First-principles data

r2SCAN+rVV10 gives RhCuSb₆ (rhodium copper antimonide) in C2/m an electron occupation of the 5p subshell per antimony atom of 3.3 and a Sb 5p-band center vs. E_F (occupied states) of -3.44 eV.
r2SCAN+U+rVV10 gives FeNpI₆ (iron neptunium iodide) in P3̄1m an electron occupation of the 3d subshell per iron atom of 6.3, a mean energy of the filled iron 3d states measured from the valence band edge of -4.31 eV, an electron occupation of the 6d subshell per neptunium atom of 2.4, an electron occupation of the 5f subshell per neptunium atom of 4.0, a mean energy of the filled neptunium 5f states measured from the valence band edge of -0.92 eV and an electron occupation of the 5p subshell per iodine atom of 5.2.
r2SCAN+U gives CaNiTi(PO₄)₃ in R3c an electron occupation of the 2p subshell per oxygen atom of 5.0 and an O 2p-band center vs. E_F (occupied states) of -3.29 eV.
r²SCAN predicts that Nd3Rh4Sn13 in Pm-3n has an electron occupation of the 5p subshell per tin atom of 2.5 and a Sn 5p-band center vs. E_F (occupied states) of -3.23 eV.
r2SCAN+rVV10 predicts that C₁₅H₁₅FN₂OS in Cc has an electron occupation of the 2p subshell per carbon atom of 2.7, a mean energy of the filled carbon 2p states measured from the valence band edge of -5.78 eV, an electron occupation of the 1s subshell per hydrogen atom of 0.6, a mean energy of the filled hydrogen 1s states measured from the valence band edge of -6.60 eV, an electron occupation of the 2p subshell per oxygen atom of 4.7 and a mean energy of the filled oxygen 2p states measured from the valence band edge of -4.22 eV.
r2SCAN+U gives MgVO₂ (magnesium vanadium oxide) in Fd3̄m an electron occupation of the 3d subshell per vanadium atom of 3.6, a mean energy of the filled vanadium 3d states measured from the valence band edge of -1.58 eV, an electron occupation of the 2p subshell per oxygen atom of 5.3 and a mean energy of the filled oxygen 2p states measured from the valence band edge of -5.48 eV.
r²SCAN gives Sr2Ni4GeSi in P-3m1 an electron occupation of the 3p subshell per silicon atom of 3.5 and a Si 3p-band center vs. E_F (occupied states) of -3.39 eV.
r2SCAN+rVV10 predicts that Sr3GeI8 in C222 has an electron occupation of the 4s subshell per germanium atom of 2.0, a mean energy of the filled germanium 4s states measured from the valence band edge of -6.17 eV, an electron occupation of the 4p subshell per germanium atom of 1.8, an electron occupation of the 5p subshell per iodine atom of 5.6 and a mean energy of the filled iodine 5p states measured from the valence band edge of -1.44 eV.
r²SCAN predicts that RuSeS in Fdd2 has an electron occupation of the 4d subshell per ruthenium atom of 7.1, a mean energy of the filled ruthenium 4d states measured from the valence band edge of -2.16 eV, an electron occupation of the 4p subshell per selenium atom of 4.1, a mean energy of the filled selenium 4p states measured from the valence band edge of -4.30 eV, an electron occupation of the 3p subshell per sulfur atom of 4.2 and a mean energy of the filled sulfur 3p states measured from the valence band edge of -4.41 eV.
r²SCAN predicts that trirutile Al₂TeO₆ has an electron occupation of the 2p subshell per oxygen atom of 5.1 and a mean energy of the filled oxygen 2p states measured from the valence band edge of -3.31 eV.
r²SCAN predicts that the Mg-Ni-In compound MgNi₃In₂ in Cmmm has an electron occupation of the 3d subshell per nickel atom of 9.0, a Ni 3d-band center vs. E_F (occupied states) of -1.68 eV, an electron occupation of the 5s subshell per indium atom of 1.2, an In 5s-band center vs. E_F (occupied states) of -6.57 eV, an electron occupation of the 5p subshell per indium atom of 2.6 and an In 5p-band center vs. E_F (occupied states) of -3.83 eV.
r2SCAN+rVV10 predicts that C5H16NO5P in P-1 has an electron occupation of the 2p subshell per carbon atom of 3.0, a mean energy of the filled carbon 2p states measured from the valence band edge of -4.73 eV, an electron occupation of the 1s subshell per hydrogen atom of 0.6, a mean energy of the filled hydrogen 1s states measured from the valence band edge of -5.16 eV, an electron occupation of the 3p subshell per phosphorus atom of 1.1 and a mean energy of the filled phosphorus 3p states measured from the valence band edge of -4.92 eV.
r2SCAN+U gives Rb₂CuClF₃ in Aea2 an electron occupation of the 2p subshell per fluorine atom of 5.8 and a mean energy of the filled fluorine 2p states measured from the valence band edge of -2.07 eV.
r2SCAN+rVV10 gives C₂H₁₈CdN₂O₁₂S₂ in P1̄ an electron occupation of the 2p subshell per carbon atom of 2.9, a mean energy of the filled carbon 2p states measured from the valence band edge of -4.80 eV, an electron occupation of the 3p subshell per sulfur atom of 1.2, a mean energy of the filled sulfur 3p states measured from the valence band edge of -5.69 eV, an electron occupation of the 2p subshell per oxygen atom of 5.0 and a mean energy of the filled oxygen 2p states measured from the valence band edge of -2.86 eV.
r2SCAN+rVV10 predicts that TiIrTe4 in P2/m has an electron occupation of the 5p subshell per tellurium atom of 4.2 and a Te 5p-band center vs. E_F (occupied states) of -3.16 eV.
r²SCAN predicts that the Mg-Ag-Ga compound Mg₂Ag₅Ga₄ in Immm has an electron occupation of the 4d subshell per silver atom of 9.8, an Ag 4d-band center vs. E_F (occupied states) of -5.34 eV, an electron occupation of the 4s subshell per gallium atom of 1.4, a Ga 4s-band center vs. E_F (occupied states) of -6.61 eV, an electron occupation of the 4p subshell per gallium atom of 2.7 and a Ga 4p-band center vs. E_F (occupied states) of -3.40 eV.
r²SCAN predicts that hexagonal CoNiP has an electron occupation of the 3d subshell per cobalt atom of 8.0, a Co 3d-band center vs. E_F (occupied states) of -2.02 eV, an electron occupation of the 3d subshell per nickel atom of 8.9, a Ni 3d-band center vs. E_F (occupied states) of -2.03 eV, an electron occupation of the 3p subshell per phosphorus atom of 3.7 and a P 3p-band center vs. E_F (occupied states) of -5.64 eV.
r²SCAN predicts that PtSe₂ (platinum selenide) in Cmcm has an electron occupation of the 5d subshell per platinum atom of 8.6, a Pt 5d-band center vs. E_F (occupied states) of -3.87 eV, an electron occupation of the 4p subshell per selenium atom of 4.2 and a Se 4p-band center vs. E_F (occupied states) of -4.07 eV.
r²SCAN gives Ta₂CAs in R3m an electron occupation of the 4p subshell per arsenic atom of 3.6 and an As 4p-band center vs. E_F (occupied states) of -4.62 eV.
r²SCAN gives the Sc-Ru-Bi compound Sc₄RuBi in C2/c an electron occupation of the 3d subshell per scandium atom of 1.8, a Sc 3d-band center vs. E_F (occupied states) of -1.63 eV, an electron occupation of the 4d subshell per ruthenium atom of 7.5, a Ru 4d-band center vs. E_F (occupied states) of -2.53 eV, an electron occupation of the 6s subshell per bismuth atom of 1.7 and a Bi 6s-band center vs. E_F (occupied states) of -11.49 eV.
r²SCAN gives the La-Sc-Ir compound LaScIr in P4/nmm an electron occupation of the 5d subshell per lanthanum atom of 2.4, a La 5d-band center vs. E_F (occupied states) of -1.98 eV, an electron occupation of the 4f subshell per lanthanum atom of 0.2, a La 4f-band center vs. E_F (occupied states) of -2.30 eV, an electron occupation of the 3d subshell per scandium atom of 1.8 and a Sc 3d-band center vs. E_F (occupied states) of -2.08 eV.
r²SCAN gives Hf3NbSn2C2 in P3m1 an electron occupation of the 5d subshell per hafnium atom of 3.0, an electron occupation of the 4d subshell per niobium atom of 4.2, a Nb 4d-band center vs. E_F (occupied states) of -3.05 eV, an electron occupation of the 5s subshell per tin atom of 1.4, a Sn 5s-band center vs. E_F (occupied states) of -7.94 eV and an electron occupation of the 5p subshell per tin atom of 2.7.
r2SCAN+rVV10 predicts that AlPSe₄ in P222 has an electron occupation of the 3p subshell per aluminum atom of 1.7, an electron occupation of the 3p subshell per phosphorus atom of 2.9, an electron occupation of the 4p subshell per selenium atom of 4.4 and a mean energy of the filled selenium 4p states measured from the valence band edge of -2.46 eV.
r²SCAN gives Pt6Ge2Si in P-62m an electron occupation of the 3p subshell per silicon atom of 2.8 and a Si 3p-band center vs. E_F (occupied states) of -5.59 eV.
r2SCAN+rVV10 predicts that HgCdTe2 in Pnma has an electron occupation of the 5p subshell per tellurium atom of 4.9 and a mean energy of the filled tellurium 5p states measured from the valence band edge of -2.14 eV.
r2SCAN+rVV10 gives C₁₈H₈B₂N₄O₄ in P1̄ an electron occupation of the 2p subshell per carbon atom of 2.6, a mean energy of the filled carbon 2p states measured from the valence band edge of -5.26 eV, an electron occupation of the 1s subshell per hydrogen atom of 0.7, a mean energy of the filled hydrogen 1s states measured from the valence band edge of -5.71 eV, an electron occupation of the 2p subshell per boron atom of 1.5 and a mean energy of the filled boron 2p states measured from the valence band edge of -4.82 eV.
r²SCAN gives Y₅Ga₂B₈ (yttrium gallium boride) in P4/mbm an electron occupation of the 4d subshell per yttrium atom of 2.0, an Y 4d-band center vs. E_F (occupied states) of -2.53 eV, an electron occupation of the 4s subshell per gallium atom of 1.1, a Ga 4s-band center vs. E_F (occupied states) of -6.32 eV, an electron occupation of the 4p subshell per gallium atom of 2.3 and a Ga 4p-band center vs. E_F (occupied states) of -1.76 eV.
r²SCAN gives YbNiGe (ytterbium nickel germanide) in Pnma an electron occupation of the 5d subshell per ytterbium atom of 2.1, an Yb 5d-band center vs. E_F (occupied states) of -3.56 eV, an electron occupation of the 4f subshell per ytterbium atom of 13.6, an Yb 4f-band center vs. E_F (occupied states) of -0.36 eV, an electron occupation of the 3d subshell per nickel atom of 8.8 and a Ni 3d-band center vs. E_F (occupied states) of -1.84 eV.
r²SCAN predicts that ThZn2 in P6/mmm has an electron occupation of the 6d subshell per thorium atom of 3.7, a Th 6d-band center vs. E_F (occupied states) of -1.94 eV, an electron occupation of the 5f subshell per thorium atom of 0.5, a Th 5f-band center vs. E_F (occupied states) of -1.18 eV, an electron occupation of the 3d subshell per zinc atom of 9.9 and a Zn 3d-band center vs. E_F (occupied states) of -7.29 eV.
r²SCAN predicts that the Ti-Ta-Mo compound Ti₂TaMo₃ in Cmmm has an electron occupation of the 3d subshell per titanium atom of 2.8, a Ti 3d-band center vs. E_F (occupied states) of -1.38 eV, an electron occupation of the 5d subshell per tantalum atom of 4.0, a Ta 5d-band center vs. E_F (occupied states) of -2.07 eV, an electron occupation of the 4d subshell per molybdenum atom of 5.4 and a Mo 4d-band center vs. E_F (occupied states) of -1.79 eV.
r2SCAN+rVV10 gives La₄N₂Se₃ in C2/c an electron occupation of the 4p subshell per selenium atom of 4.6 and a mean energy of the filled selenium 4p states measured from the valence band edge of -1.67 eV.
r²SCAN gives Ti3SnB in P63/mmc an electron occupation of the 2p subshell per boron atom of 2.5 and a B 2p-band center vs. E_F (occupied states) of -2.90 eV.